Task: estimate the PBE+D3(BJ) result for a free-standing 2D crystal of MgNSe3 (R-3) (layer count 2).
Answer: electronic DOS in a window of about ±0.2 eV centered on the Fermi energy 0.192 states/eV per atom

Q: What does PBEsol give for the (110) surface of NiLaSi (I41md) (d_slab = 7.3 Å)?
A: The electronic DOS in a window of about ±0.2 eV centered on the Fermi energy is 0.669 states/eV per atom.

Task: estimate the PBE result for the (001) surface of delta-titanium mononitride (d_slab = 6.4 Å).
Answer: electronic DOS in a window of about ±0.2 eV centered on the Fermi energy 0.401 states/eV per atom

Task: estimate the LDA result for the (100) surface of MnNaP (P4/nmm) (d_slab = 9.4 Å).
Answer: electronic DOS in a window of about ±0.2 eV centered on the Fermi energy 0.576 states/eV per atom, degree of spin polarisation around E_F -44.41 % and largest local spin magnetic moment μ_spin 2.810 μ_B

Q: What does PBE give for a (11-20)-oriented film of Ni (nickel) (ca. 8 Å thick, outermost nickel exchanged for palladium)?
A: The electronic DOS in a window of about ±0.2 eV centered on the Fermi energy is 1.946 states/eV per atom, the degree of spin polarisation around E_F is -83.51 % and the largest local spin magnetic moment μ_spin is 0.803 μ_B.

Q: What does r²SCAN give for the (110) surface of AlCoRhTi (P4mm) (d_slab = 8.5 Å) (remark: doubtful)?
A: The electronic DOS in a window of about ±0.2 eV centered on the Fermi energy is 0.314 states/eV per atom.

Q: What does PBE+D3 give for the (110) surface of BiNa (P4/mmm) (d_slab = 12.0 Å)?
A: The electronic DOS in a window of about ±0.2 eV centered on the Fermi energy is 0.529 states/eV per atom.

Task: estimate the r2SCAN+rVV10 result for WVCN (R3m).
Answer: electronic DOS in a window of about ±0.2 eV centered on the Fermi energy 0.424 states/eV per atom and Fermi-surface average of v_F 4.722 10⁵ m/s

Q: What does optB88-vdW give for Ti2Hf2CN3 (R-3m)?
A: The electronic DOS in a window of about ±0.2 eV centered on the Fermi energy is 0.346 states/eV per atom.

Task: estimate the LDA result for the (10-10) surface of TiC (titanium monocarbide) (P63/mmc) (d_slab = 12.4 Å).
Answer: electronic DOS in a window of about ±0.2 eV centered on the Fermi energy 0.145 states/eV per atom

Q: What does PBEsol give for a (001)-oriented film of VHfGe (around 7 Å in thickness, indices relative to the ordered structure's axes)?
A: The electronic DOS in a window of about ±0.2 eV centered on the Fermi energy is 0.734 states/eV per atom.

Task: estimate the PBEsol result for the (100) surface of Ta2AsP (Imm2) (8.4 Å film).
Answer: electronic DOS in a window of about ±0.2 eV centered on the Fermi energy 0.554 states/eV per atom